Calculations on a sheet of Zr12S6Se17Cl with HSE yield a calculated E_gap (HOMO-LUMO) of 0.000 eV.

With SevenNet-l3i5 (machine-learned potential), we obtain for Fe₅Co₃B₈ (Pmm2) a Voigt–Reuss–Hill shear modulus of 99.22 GPa, an isotropic Young's modulus in the Voigt–Reuss–Hill (VRH) scheme of 265.4 GPa and a Poisson's ratio from the Hill-averaged bulk and shear moduli of 0.337.

With GGA-PBEsol, we obtain for the (110) surface of VAu₃ (P4/nmm) (11.0 Å film) an electron work function of 4.97 eV.

With PET-OMat-S (machine-learned potential), we obtain for neutral aluminum on the zirconium site (Al_{Zr}) (site 1 of 2) in Zn₃Al₂Zr₃N₈ (Cm) (32-atom cell, from the pure elements) a ΔEf of 1.54 eV.

Calculations on the (010) surface of Cs₂BaSn₂S₄ (C2/m) (4.1 Å film) with GGA-PBEsol yield an E_vac − E_CBM of 2.63 eV.

Calculations on germanium incorporated on the aluminum sublattice (Ge_{Al}) (site 1 of 3) in Ga₃Al₃P₅Sb (Cm) (1 in 9) with HSE yield a calculated largest energy gap near the Fermi level of 1.180 eV and a calculated E_gap (HOMO-LUMO) of 0.000 eV.

Calculations on Si substituting for Al (next to 4 Al, 2 Nb and 6 Ti) in Ti5NbAl6 (Immm) (1 in 18) with HISS yield an electronic density of states near the Fermi level (within about 0.4 eV) of 0.436 states/eV per atom.

Calculations on Sc₄BiTe₂Se (P2/m) with BEEF-vdW yield an electronic density of states near the Fermi level (within about 0.4 eV) of 0.623 states/eV per atom.

Calculations on a neutral Co-on-Ni antisite (site 3 of 3) in RuCo2Ni3Al6 (I4mm) (24-atom cell, from the pure elements) with GAM (remark: doubtful: it includes the strain energy of another functional's geometry) yield a ΔEf of 0.33 eV.

With r²SCAN, we obtain for ZrTi₃Ge₂ (I4mm) a mean atomic volume of 17.2 Å³/atom.

Calculations on the (11-20) surface of In₂Ga₃PSb₄ (R3m) (8.7 Å film) with GGA-PBEsol yield a calculated energy gap of 0.75 eV.

With r²SCAN, we obtain for a neutral Zn interstitial in Cd3ZnSe4 (P-43m) (32-atom cell, from the pure elements) a ΔEf of 2.11 eV.

Calculations on SnPt₃S₄Se₄ (Cm) with r2SCAN+D3(BJ) yield a mean atomic volume of 21.8 Å³/atom.

Calculations on BaPb₄S₅ (Immm) with PET-OMat-S (machine-learned potential) yield a formation energy per atom of -0.85 eV per atom.

With GGA-PBEsol, we obtain for AuInTe₂ (I-42m) a K0 of 19 GPa.

Calculations on a neutral hydrogen vacancy defect (Vac_{H}) in Hf₂PdH₂ (I4/mmm) (25-atom cell, from the pure elements) with r2SCAN+D3(BJ)+SOC (remark: doubtful: it includes the strain energy of another functional's geometry) yield a ΔEf of 0.77 eV.

With DD-r2SCANH+SOC, we obtain for iridium incorporated on the niobium sublattice (Ir_{Nb}) in palmierite-type Ba₃Nb₂O₈ (1 in 4) a calculated largest energy gap near the Fermi level of 3.983 eV and a calculated E_gap (HOMO-LUMO) of 3.983 eV.

With r²SCAN, we obtain for Li₄RuH₆ (R-3c) a length of lattice vector a of 8.103 Å and a c of 9.876 Å.

With r2SCAN+D3(BJ), we obtain for a 2D sheet of Hf₂VSe₃Te₃ (Cm) (1 layer) a cleavage energy Ecl of 0.35 J m⁻².

With MVS, we obtain for mercury incorporated on the indium sublattice (Hg_{In}) (site 1 of 5) in Ba₂In₇Al (C222) (1 in 21) an electronic density of states near the Fermi level (within about 0.4 eV) of 0.251 states/eV per atom.

Calculations on a film with its surfaces parallel to the (111) planes of Pd₂Ni₆N (about 8 Å thick (on the ordered crystal's own axes), with Cu for the outermost Ni) with r²SCAN yield a magnetization M of 0.23 μB/atom.

Calculations on a neutral O vacancy (next to 2 Si) in GeSiN2O (Pmm2) (40-atom cell) with HSE yield an average outward relaxation of the first-neighbor shell around the defect of -0.244 Å and a displacement d_max of the most displaced host atom of 0.271 Å.

With r²SCAN, we obtain for the (101) surface of Co₄Pt₅Ni₄ (I4/m) (10.2 Å film) an electronic density of states near the Fermi level (within about 0.2 eV) of 0.811 states/eV per atom, a DOS spin polarization near EF of -61.73 % and a maximum spin magnetic moment on a single atom of 2.231 Bohr magnetons.

Calculations on Ge substituting for As in BaZrAs2O8 (P-3) (1 in 6) with r²SCAN yield a total magnetic moment per cell of 1 Bohr magnetons and a maximum spin magnetic moment on a single atom of 0.523 Bohr magnetons.